DFT results

crystal & case & theory & remark & result \\
\hline
perovskite SrHfO3 with 1 N for O and 1 F for O in 8 formula units & lowest arrangement found, stress-free, space group P1 & r2SCAN+rVV10 & not checked against measurements & O weight at the conduction band minimum (CBM) 0.06 \\
perovskite SrHfO3 with 2 N substituting for O and 1 O vacancy per 8 formula units & most favorable arrangement found, P1 symmetry, no external stress & r2SCAN+rVV10 & not checked against measurements & O weight at the conduction band minimum (CBM) 0.20; N weight at the conduction band minimum (CBM) 0.09 \\